DFT results

r2SCAN gives Sc5Co4Pt (P4/mmm, #123) a mean Bader effective charge QB of Sc of 1.47 e, a mean Bader effective charge QB of Co of -1.42 e and a mean Bader effective charge QB of Pt of -1.67 e.